Simulation summary

| Crystal | Case | Theory | Remark | Harmonic normal-mode frequency [cm⁻¹] |
|---|---|---|---|---|
| SiO<sub>2</sub>(101) (α-cristobalite, 4.9 single silanols/nm²) | band of the bend of OH bonded to Si (mixed with the Si-O stretch of OH bonded to Si; motion of the slab's own bonds; the lower in wavenumber of 2 such; one mode per cell) at the reacting site before the step Hf-O-H* + ZnEt2 → Hf-O-ZnEt* + C2H6 (earlier: HfCl4 binds at O-H and loses Cl as HCl, then H2O replaces the grafted group's Cl with OH, releasing HCl (three times)), 1.6 nm² cell | r2SCAN+rVV10 | such values missed their lab check in r2SCAN+rVV10 | 896 |